Computed values

According to r2SCAN+rVV10//rev-vdW-DF2, Ru(0001) with adsorbed Al(CH3)Cl (remark: the same calculation in rev-vdW-DF2 missed its lab check; some starts fell apart, so it may be short-lived) has a formation energy w.r.t. Al(s) + CH4(g) + HCl(g) + H2(g) of -2.54 eV. At the B2GP-PLYP-D3(BJ)//ωB97X-D3(BJ) level, gaseous Ru(CO)4(NCMe) (name: (acetonitrile)tetracarbonylruthenium) (remark: not checked against measurements) shows a vertical ionization energy of 7.84 eV, a first adiabatic ionization energy of 6.88 eV, an adiabatic electron affinity (anion is a weakly bound complex of fragments) of 1.50 eV and an anion vertical detachment energy (anion consists of loosely bound fragments) of 3.46 eV. According to rev-vdW-DF2, the dissociation of adsorbed CH3CH(CH3)NCH2 into adsorbed CH3CH(CH3)NCH and H on Ni(111) (remark: not checked against measurements) has a reaction energy for separately adsorbed reactants and products of -0.47 eV. According to DFT-r2SCAN, the Si surface vacancy on CuAl2-structured Ta2Si(211) with Si termination (most stable rearrangement of the surface atoms found with 1×1 periodicity) (remark: not checked against measurements; this form of the face wouldn't be stable in equilibrium) has a ν_0 across [-111] from the Vineyard formula of 41 THz and a modulus of the imaginary normal-mode frequency at the saddle-point configuration, across [-111] of 2.5 THz. At the LAK on r2SCAN geometries level, bulk SiGe (F-43m) in which 0.926% of the germanium sites are occupied by bismuth (impurity density 2.2×10²⁰ cm⁻³) (long-range-ordered alloy, regularly spaced neutral dopants, constrained to the pristine r2SCAN cell, no SO coupling) (remark: not checked against measurements) shows a Fermi level position above the conduction band edge of the undoped host in the rigid-band approximation (RBA) at the same electron count of 0.103 eV and a rigid-band density of states at the Fermi level of the undoped host at the same electron concentration of 3.3e+21 per eV per cm³. At the RPBE level, N at 3.5 atoms per nm² sandwiched by MnP-type NiSi(010) on either side (written bottom/top, parallel close-packed rows) (remark: the same calculation in r2SCAN missed its lab check; an idealized interface; the parted faces rebuild) shows a smallest work of separation among the possible fracture planes of 2.08 J m⁻². At the DFT-r2SCAN level, an In atom (bonded to 6 O at 2.02 to 2.37 Å) in a-In–Ga–Zn–O with cation ratio In:Ga:Zn = 1:3:6 (quenched structure 3, no defects) (remark: such values missed their lab check, which had only other elements; a learned potential made the glass) shows a C_Q(¹¹⁵In) of -299 MHz and an asymmetry parameter η of the electric field gradient tensor of 0.20. According to ωB97M-V//ωB97X-D3(BJ), the gas-phase dissociative electron attachment e⁻ + ZnEt(vinyl) → ZnEt + C2H3⁻ (remark: not checked against measurements) has a thermochemical threshold at 0 K of 2.72 eV.